compound  symmetry  method  longitudinal wave velocity of the polycrystalline aggregate [km s⁻¹]  transverse sound velocity v$_{t}$ of the polycrystalline aggregate [km s⁻¹]  Debye characteristic temperature from elastic data [K]
FeTaF6  Fm-3m  PET-OMat-S (machine-learned potential)  4.967  2.295  299.9
GaAl3InBAs6  Cm  DFT-PBEsol  5.221  2.929  346.7
Ag$_{3}$CuNb$_{2}$  P$\bar{6}$m2  DFT-PBEsol  5.121  2.701  357.7
CsH$_{6}$RbSi  F$\bar{4}$3m  DFT (LDA)  3.421  1.837  251.4